Simulation summary

- Cl-covered Si(001)-2×1, strained by +1.5% in its plane, reaction SiCl2(g) + Cl* → SiCl3* (insertion in a surface bond) at a surface Si atom, 2.44 nm² cell: transition-state theory on r²SCAN+rVV10 (remark: not checked against measurements) log rate (base 10, s⁻¹ per free site) with the gas at 1 Torr as the initial state, at 400 °C 0.5, log rate (base 10, s⁻¹ per free site) with the gas at 1 Torr as the initial state, at 600 °C 0.7, log rate (base 10, s⁻¹ per free site) with the gas at 1 Torr as the initial state, at 800 °C 0.9, log rate (base 10, s⁻¹ per free site) with the gas at 1 Torr as the initial state, at 1000 °C 1.0, log₁₀ of the first-order rate constant for reaction from the adsorbed state, in s⁻¹, at 400 °C 9.4, log₁₀ of the first-order rate constant for reaction from the adsorbed state, in s⁻¹, at 600 °C 9.9